Computed values

Formula; Space group; Theory; Remark; Result
orthorhombic TlCu3S2; Pbcn, #60; AMSET without the carriers' screening of phonons (r²SCAN's bands fitted to HSE06's, with spin-orbit coupling); -; "relative contribution of polar optical phonons to hole scattering in the pure crystal at 900 K 95 %; p-type power factor anisotropy at 900 K (AMSET, best-axis peak over worst-axis value at the same doping) 12.0; maximum p-type power factor along the best axis at 900 K from AMSET 20.5 μW/(cm K²); p-type conductivity at p = 10¹⁹ cm⁻³ and 900 K (AMSET) 8 S/cm; μ_h (p = 10¹⁹ cm⁻³, 900 K, AMSET) 5 cm²/Vs"
tetragonal TlFeOF2; P4/mmm, #123; r²SCAN+U; -; "shear elastic modulus 53 GPa; elastic modulus 136 GPa"
tetragonal CoMnSe2; I-42d, #122; HSEsol; -; "theoretical direct band gap 2.56 eV; theoretical band-gap energy (incl. SOC) 2.25 eV; ρ 4.87 g/cm³; E_hull (compound itself excluded from the hull) 18 meV per atom"
Tm2Mo2O7; I41/a; r²SCAN+U; 4f moments left out; "largest atom-resolved magnetic moment 1.14 μ_B; saturation magnetization 0.35 T; lowest energy among non-FM spin configurations, referenced to FM 4 meV per magnetic atom"